Q: What does LAK on r2SCAN geometries give for a Ga atom (neighbours O at 1.81, 1.82 and 1.85 Å; nearest metal Zn at 3.15 Å; 1.86 Å from the defect) with the most spin in its sphere at an O vacancy (charge +1; the missing O was bonded to 1 In, 1 Ga and 1 Zn; nearest metals Ga at 1.9 Å, In at 2.1 Å, Zn at 2.7 Å, Zn at 2.8 Å and Zn at 3.4 Å) in amorphous InGaZnO4 of low density (5.53 g/cm³) (remark: a learned potential made the glass; it may ionize in a larger cell; this form is never the stable one in HSE06)?
A: The atomic s spin population ρ$_{s}$ in the PAW sphere is 0.053 electrons, the p-electron spin moment of the atom within its PAW sphere is 0.062 electrons and the on-site d spin population (PAW sphere) is 0.010 electrons.